Relaxed structures from a DFT study of As on P's site at the P core of the 90° Shockley partial in InP (F-43m)

They can include metastable forms and reference structures, such as a clean host or a free molecule. Learned potentials proposed many of the starting structures, and made any amorphous part.

The defect in the dipole's cell (AsIn288P287, charge -2), relaxed in r2SCAN:
576
Lattice="20.4103 -20.5032 0.021 22.9027 20.5032 -0.0398 0 0 16.707" pbc="T T T"
P 11.412 -10.675 0.015
P 21.143 -7.27 0.006
P 28.313 -7.26 0.008
In 8.955 -6.366 0.01
In 23.553 -6.401 0.003
In 30.712 -6.417 0.023
P 30.787 -3.868 0.024
P 37.728 -3.947 -0.01
P 8.858 -3.811 0.012
P 23.693 -3.846 0.007
In 18.936 -2.998 0
P 19.359 -0.463 -0.005
P 26.49 -0.424 -0.004
In 8.189 0.409 0.032
P 22.071 2.982 -0.005
P 29.327 2.958 0.005
P 36.873 2.956 -0.015
In 17.379 3.891 -0.003
In 24.492 3.854 -0.006
P 31.865 6.342 0.026
P 17.445 6.433 0.001
P 24.601 6.414 -0.005
In 34.286 7.238 -0.018
In 19.836 7.277 -0.008
In 27.021 7.266 0
P 19.847 9.826 -0.008
P 27.055 9.829 -0.011
In 15.046 10.629 0.018
In 22.242 10.69 -0.016
In 29.476 10.682 -0.006
P 22.192 13.245 -0.028
P 29.446 13.246 -0.024
In 17.408 14.018 -0.017
In 24.593 14.104 -0.03
In 19.664 17.492 -0.034
P 3.548 -0.439 0.065
In 31.807 3.746 0.09
P 15.018 13.173 0.057
In 33.193 -3.104 0.235
In 14.543 0.59 0.199
P 33.92 -0.641 0.908
In 12.054 0.596 1.465
P 36.004 -0.639 1.74
P 12.758 -3.723 1.928
In 12.678 -6.303 2.026
P 29.965 -0.47 2.021
P 11.421 3.039 2.015
In 6.751 3.898 2.031
In 13.785 3.94 2.049
In 9.064 7.285 2.03
In 23.248 17.504 2.046
P 17.631 -17.508 2.082
In 20.037 -16.65 2.09
P 19.915 -14.095 2.09
P 27.081 -14.059 2.067
In 15.023 -13.277 2.09
In 22.32 -13.242 2.091
P 15.036 -10.694 2.089
P 22.291 -10.685 2.09
P 29.451 -10.679 2.079
In 31.864 -9.898 2.087
In 10.214 -9.763 2.106
In 17.464 -9.833 2.093
In 24.69 -9.817 2.091
P 31.854 -7.365 2.09
P 17.52 -7.266 2.101
P 24.729 -7.264 2.092
P 10.235 -7.175 2.097
In 19.948 -6.413 2.096
In 27.131 -6.409 2.09
P 20.096 -3.854 2.106
P 27.232 -3.857 2.084
P 5.234 -3.813 2.1
In 36.533 -3.147 2.076
In 22.522 -2.976 2.092
In 29.632 -3.015 2.096
In 7.654 -2.911 2.138
In 15.286 -2.936 2.061
P 15.903 -0.448 2.12
P 22.883 -0.431 2.098
In 4.793 0.433 2.129
In 18.277 0.413 2.111
In 40.92 0.45 2.056
In 25.305 0.455 2.06
P 4.388 2.978 2.067
P 18.506 2.97 2.085
P 25.682 2.999 2.091
In 35.528 3.719 2.06
In 20.899 3.845 2.088
In 28.14 3.836 2.092
P 35.497 6.32 2.059
P 21.007 6.402 2.083
P 28.229 6.406 2.092
P 13.839 6.474 2.08
In 30.667 7.239 2.112
In 16.248 7.254 2.088
In 23.407 7.275 2.083
P 16.253 9.797 2.098
P 23.441 9.835 2.076
P 30.705 9.824 2.085
In 18.644 10.652 2.085
In 25.85 10.7 2.075
P 18.603 13.199 2.08
P 25.82 13.26 2.063
In 20.986 14.079 2.067
In 28.234 14.131 2.066
P 20.867 16.631 2.052
P 22.901 20.053 2.058
In 34.24 -6.55 2.195
P 33.012 2.875 2.216
P 7.247 -0.372 2.252
P 34.186 -4.018 2.358
In 32.292 0.405 2.592
P 12.32 -0.419 3.857
In 37.122 0.428 3.929
P 39.607 -0.434 4.047
In 11.651 -2.885 4.089
In 28.816 0.422 4.081
P 14.92 2.969 4.123
P 36.855 2.971 4.119
P 7.87 3.107 4.144
In 39.292 3.835 4.12
In 10.262 3.94 4.114
P 10.255 6.481 4.122
P 24.459 16.644 4.14
In 19.66 17.527 4.117
P 21.231 -17.519 4.181
In 23.628 -16.66 4.184
P 16.276 -14.106 4.173
P 23.508 -14.106 4.18
In 18.697 -13.252 4.177
In 25.902 -13.249 4.175
P 11.419 -10.675 4.187
P 18.68 -10.691 4.177
P 25.857 -10.698 4.178
In 28.255 -9.868 4.172
In 13.836 -9.773 4.169
In 21.094 -9.834 4.178
P 21.146 -7.276 4.179
P 28.254 -7.33 4.179
P 13.865 -7.187 4.15
In 30.669 -6.592 4.183
In 16.317 -6.372 4.186
In 23.553 -6.404 4.177
In 9.036 -6.232 4.188
P 30.637 -4.073 4.166
P 37.73 -3.913 4.175
P 16.433 -3.809 4.196
P 23.69 -3.849 4.178
P 9.073 -3.626 4.197
In 3.955 -2.99 4.183
In 18.902 -2.976 4.19
In 26.096 -2.982 4.17
P 3.566 -0.447 4.181
P 26.422 -0.434 4.167
In 1.165 0.435 4.163
In 14.717 0.395 4.198
In 21.753 0.435 4.212
P 22.072 2.985 4.18
P 29.34 2.952 4.196
In 17.313 3.817 4.165
In 24.488 3.865 4.174
P 17.413 6.374 4.173
P 24.608 6.427 4.172
P 31.871 6.356 4.222
In 19.808 7.238 4.173
In 34.301 7.239 4.15
In 12.654 7.286 4.17
In 27.026 7.293 4.17
P 12.645 9.823 4.174
P 19.838 9.792 4.168
P 27.079 9.861 4.163
In 15.06 10.599 4.196
In 22.231 10.671 4.166
In 29.5 10.744 4.16
P 15.047 13.132 4.231
P 22.189 13.226 4.156
P 29.514 13.324 4.15
In 17.41 14.038 4.168
In 24.588 14.09 4.153
P 19.333 -0.442 4.254
In 31.84 3.769 4.296
In 32.934 -3.138 4.423
In 8.363 0.591 4.384
P 32.234 -0.65 5.056
In 10.846 0.589 5.655
P 30.191 -0.627 5.978
P 36.177 -0.499 6.049
In 29.595 -3.121 6.243
In 36.527 -3.048 6.239
In 40.834 0.426 6.157
P 11.428 3.039 6.179
In 35.639 3.845 6.247
In 13.819 3.856 6.227
P 13.833 6.412 6.244
P 35.555 6.41 6.236
In 9.065 7.279 6.225
P 18.612 13.186 6.244
P 25.811 13.242 6.242
In 20.985 14.092 6.238
In 28.224 14.106 6.237
P 20.856 16.65 6.21
In 23.239 17.521 6.222
P 22.869 20.07 6.193
P 17.6 -17.522 6.256
In 20.016 -16.668 6.267
P 19.902 -14.107 6.269
P 27.08 -14.064 6.279
In 22.309 -13.254 6.27
In 15.073 -13.229 6.265
P 15.057 -10.659 6.254
P 22.281 -10.694 6.27
P 29.452 -10.679 6.265
In 31.859 -9.877 6.289
In 10.217 -9.757 6.27
In 17.484 -9.82 6.266
In 24.68 -9.827 6.263
P 17.538 -7.26 6.26
P 24.716 -7.274 6.27
P 31.852 -7.34 6.297
P 10.236 -7.171 6.274
In 34.253 -6.549 6.327
In 19.964 -6.409 6.269
In 27.12 -6.442 6.271
In 12.678 -6.302 6.264
P 20.115 -3.854 6.266
P 27.197 -3.89 6.271
P 5.214 -3.844 6.263
P 12.748 -3.717 6.272
In 22.541 -2.98 6.275
In 7.622 -2.92 6.265
In 15.254 -2.918 6.309
P 7.001 -0.432 6.319
P 22.938 -0.44 6.282
In 4.634 0.427 6.307
In 18.113 0.425 6.332
In 25.343 0.461 6.277
P 4.378 2.984 6.263
P 18.479 2.97 6.265
P 25.677 3.007 6.266
In 20.886 3.835 6.266
In 6.751 3.889 6.262
In 28.117 3.86 6.25
P 20.999 6.396 6.265
P 28.224 6.424 6.26
In 16.235 7.225 6.263
In 23.403 7.266 6.262
In 30.651 7.288 6.274
P 16.255 9.768 6.276
P 23.437 9.825 6.256
P 30.698 9.859 6.254
In 18.644 10.638 6.255
In 25.848 10.684 6.254
P 34.217 -4.012 6.399
P 15.652 -0.38 6.428
P 33.22 2.943 6.373
In 33.878 0.453 6.656
P 10.578 -0.436 8.031
In 37.392 0.422 8.09
In 29.111 0.438 8.239
P 13.903 -7.232 8.329
P 37.728 -3.945 8.302
In 11.277 -2.905 8.262
P 39.769 -0.451 8.289
P 26.63 -0.429 8.282
P 36.872 2.946 8.318
P 7.931 2.984 8.327
P 29.381 2.986 8.306
P 14.999 3.105 8.34
In 39.291 3.838 8.326
In 10.29 3.897 8.28
P 10.252 6.444 8.307
In 12.653 7.255 8.331
In 34.302 7.268 8.321
P 12.645 9.796 8.349
P 27.057 9.825 8.347
In 22.24 10.694 8.342
P 22.19 13.249 8.332
P 29.446 13.248 8.335
In 17.41 14.015 8.326
In 24.592 14.106 8.329
P 24.467 16.66 8.312
In 19.662 17.497 8.307
P 21.206 -17.525 8.364
In 23.602 -16.661 8.367
P 16.28 -14.1 8.358
P 23.505 -14.101 8.362
In 18.698 -13.247 8.362
In 25.888 -13.201 8.351
P 11.418 -10.653 8.363
P 18.68 -10.683 8.36
P 25.873 -10.652 8.355
In 13.849 -9.804 8.351
In 21.095 -9.827 8.361
In 28.277 -9.814 8.35
P 21.15 -7.266 8.363
P 28.307 -7.263 8.362
In 8.956 -6.365 8.368
In 16.345 -6.401 8.355
In 23.561 -6.397 8.364
In 30.711 -6.434 8.38
P 30.776 -3.875 8.365
P 8.858 -3.81 8.37
P 16.496 -3.847 8.353
P 23.714 -3.838 8.365
In 3.971 -2.976 8.358
In 18.945 -2.992 8.365
In 26.13 -2.962 8.37
P 19.373 -0.458 8.361
P 3.537 -0.44 8.422
In 1.104 0.422 8.366
In 8.19 0.408 8.392
In 21.784 0.433 8.365
P 22.073 2.984 8.357
In 31.849 3.829 8.383
In 17.376 3.896 8.357
In 24.493 3.858 8.361
P 17.442 6.437 8.36
P 24.602 6.416 8.354
P 31.872 6.4 8.35
In 19.832 7.28 8.353
In 27.025 7.261 8.36
P 19.845 9.829 8.353
In 15.055 10.593 8.361
In 29.475 10.684 8.356
P 15.035 13.128 8.384
In 33.192 -3.139 8.543
In 14.54 0.592 8.558
P 33.922 -0.672 8.987
In 12.053 0.597 9.822
P 35.96 -0.684 9.884
P 12.759 -3.722 10.284
P 17.597 -17.555 10.444
P 19.9 -14.113 10.449
P 27.08 -14.056 10.424
In 22.306 -13.249 10.45
P 15.042 -10.696 10.446
P 22.29 -10.689 10.446
P 29.446 -10.672 10.437
In 24.691 -9.814 10.45
P 24.741 -7.26 10.45
In 12.678 -6.301 10.383
In 36.546 -3.167 10.405
In 15.287 -2.933 10.417
P 30.022 -0.45 10.419
P 22.982 -0.43 10.44
In 25.448 0.433 10.413
P 4.388 2.978 10.427
P 11.421 3.04 10.371
P 18.508 2.975 10.442
P 25.717 2.988 10.432
In 28.179 3.803 10.45
In 35.508 3.755 10.392
In 6.75 3.9 10.388
In 13.784 3.942 10.405
In 20.901 3.85 10.447
P 35.498 6.346 10.397
P 21.007 6.407 10.441
P 28.248 6.381 10.437
P 13.84 6.475 10.438
In 9.062 7.29 10.388
In 16.247 7.259 10.449
In 23.408 7.277 10.442
P 23.44 9.837 10.433
P 30.709 9.816 10.441
In 18.636 10.665 10.441
In 25.85 10.698 10.432
P 18.589 13.213 10.437
P 25.817 13.259 10.421
In 20.972 14.092 10.421
In 28.232 14.128 10.426
P 20.844 16.638 10.405
In 23.226 17.51 10.398
P 22.835 20.05 10.397
In 19.998 -16.674 10.457
In 15.029 -13.281 10.453
In 31.852 -9.877 10.452
In 10.217 -9.765 10.464
In 17.468 -9.834 10.452
P 17.529 -7.265 10.457
P 31.84 -7.341 10.466
P 10.236 -7.177 10.453
In 34.255 -6.612 10.514
In 19.958 -6.409 10.455
In 27.143 -6.395 10.452
P 5.23 -3.815 10.458
P 20.12 -3.849 10.462
P 27.274 -3.841 10.455
In 22.552 -2.969 10.456
In 29.687 -3.002 10.476
In 7.65 -2.912 10.495
P 15.905 -0.445 10.475
In 4.784 0.43 10.487
In 18.278 0.418 10.469
In 40.798 0.375 10.493
P 32.998 2.96 10.49
In 30.682 7.228 10.477
P 16.249 9.801 10.462
P 34.229 -4.103 10.609
P 7.241 -0.374 10.608
In 32.365 0.477 10.661
P 12.319 -0.421 12.211
In 36.096 0.361 12.28
In 11.648 -2.887 12.442
P 39.423 -0.447 12.439
P 21.222 -17.53 12.534
In 23.617 -16.66 12.537
P 16.233 -14.197 12.529
P 23.51 -14.102 12.534
In 18.652 -13.299 12.532
In 25.904 -13.232 12.529
P 11.421 -10.683 12.542
P 18.668 -10.725 12.532
P 25.876 -10.677 12.533
In 13.836 -9.778 12.523
In 21.082 -9.85 12.534
In 28.273 -9.82 12.529
P 21.153 -7.286 12.535
P 28.3 -7.273 12.539
P 13.866 -7.19 12.504
In 16.318 -6.373 12.538
In 23.561 -6.401 12.537
In 9.034 -6.238 12.544
P 37.73 -3.882 12.535
P 16.438 -3.809 12.547
P 23.725 -3.846 12.537
In 3.94 -2.99 12.535
In 18.908 -2.974 12.538
P 3.541 -0.448 12.528
P 26.551 -0.432 12.535
In 1.125 0.415 12.506
In 21.791 0.429 12.537
P 36.698 2.881 12.469
P 14.921 2.969 12.477
P 22.09 2.982 12.525
P 7.873 3.108 12.497
In 39.192 3.702 12.477
In 17.312 3.824 12.521
In 10.263 3.945 12.469
In 24.514 3.85 12.523
P 17.411 6.382 12.533
P 24.619 6.416 12.52
P 10.256 6.486 12.476
In 19.805 7.246 12.527
In 34.302 7.227 12.51
In 12.653 7.296 12.524
In 27.041 7.275 12.518
P 12.645 9.833 12.528
P 19.831 9.801 12.523
P 27.084 9.847 12.513
In 22.225 10.677 12.52
In 29.506 10.729 12.52
P 22.178 13.232 12.508
P 29.514 13.313 12.506
In 17.392 14.075 12.523
In 24.577 14.094 12.505
P 24.444 16.645 12.491
In 19.668 17.606 12.477
In 30.7 -6.438 12.554
P 30.755 -3.901 12.58
P 9.072 -3.631 12.551
In 26.141 -2.966 12.556
P 19.359 -0.441 12.594
In 14.715 0.396 12.551
P 29.361 2.944 12.562
P 31.884 6.325 12.579
In 15.057 10.618 12.56
P 15.034 13.15 12.598
In 33.14 -3.065 12.663
As 33.502 -0.479 12.74
In 29.021 0.376 12.659
In 8.363 0.591 12.736
In 31.85 3.722 12.661
In 10.846 0.591 14.007
In 40.782 0.363 14.432
P 11.43 3.04 14.531
P 17.572 -17.564 14.607
In 19.981 -16.687 14.609
P 19.892 -14.121 14.619
P 27.084 -14.058 14.629
In 15.055 -13.256 14.608
In 22.3 -13.257 14.619
P 15.05 -10.68 14.604
P 22.285 -10.695 14.623
P 29.457 -10.665 14.616
In 10.217 -9.771 14.627
In 17.475 -9.833 14.614
In 24.685 -9.815 14.616
In 31.859 -9.845 14.634
P 17.534 -7.27 14.61
P 24.738 -7.261 14.625
P 31.855 -7.307 14.645
P 10.235 -7.182 14.628
In 19.96 -6.415 14.617
In 27.143 -6.397 14.628
In 12.676 -6.306 14.615
P 20.113 -3.86 14.613
P 27.281 -3.852 14.641
P 5.21 -3.846 14.611
P 12.746 -3.721 14.623
In 22.54 -2.984 14.616
In 36.552 -3.017 14.633
In 7.618 -2.92 14.615
P 22.943 -0.444 14.619
In 4.628 0.425 14.647
In 25.358 0.443 14.604
P 4.38 2.984 14.609
P 18.485 2.968 14.612
P 25.693 2.996 14.618
In 20.893 3.832 14.607
In 35.575 3.812 14.611
In 6.752 3.894 14.611
In 13.821 3.858 14.579
In 28.141 3.853 14.625
P 13.835 6.414 14.593
P 21.003 6.394 14.611
P 28.231 6.418 14.617
P 35.536 6.385 14.604
In 16.233 7.24 14.622
In 9.067 7.292 14.575
In 23.408 7.262 14.606
In 30.668 7.252 14.641
P 16.248 9.786 14.642
P 23.438 9.822 14.603
P 30.704 9.832 14.612
In 18.638 10.651 14.608
In 25.848 10.68 14.599
P 18.596 13.198 14.596
P 25.808 13.24 14.589
In 20.974 14.098 14.592
In 28.221 14.104 14.586
P 20.841 16.646 14.565
In 23.223 17.522 14.577
P 22.854 20.066 14.555
In 34.248 -6.492 14.697
In 15.253 -2.919 14.657
In 29.657 -2.89 14.652
P 30.337 -0.464 14.65
P 36.3 -0.483 14.658
P 6.997 -0.432 14.667
In 18.119 0.423 14.667
P 34.223 -3.958 14.777
P 15.656 -0.382 14.774
P 33.168 2.889 14.785
In 33.851 0.396 15.179
P 10.578 -0.437 16.382
In 11.276 -2.905 16.613
In 28.949 0.396 16.551
In 37.475 0.444 16.624
In 10.291 3.899 16.63
P 21.209 -17.525 16.701
In 23.604 -16.661 16.71
P 16.279 -14.093 16.708
P 23.507 -14.1 16.708
In 18.698 -13.246 16.709
In 25.89 -13.198 16.701
P 18.678 -10.683 16.71
P 25.876 -10.65 16.706
In 13.841 -9.816 16.698
In 21.093 -9.829 16.71
In 28.28 -9.809 16.702
P 13.897 -7.242 16.678
In 16.338 -6.407 16.703
P 16.488 -3.852 16.701
In 3.973 -2.977 16.707
In 26.101 -2.96 16.698
P 39.837 -0.454 16.67
In 1.12 0.423 16.699
In 21.764 0.433 16.689
P 7.931 2.985 16.676
P 15.001 3.103 16.691
In 39.29 3.848 16.665
P 10.254 6.446 16.655
In 12.656 7.257 16.677
P 12.649 9.799 16.685
P 24.47 16.657 16.66
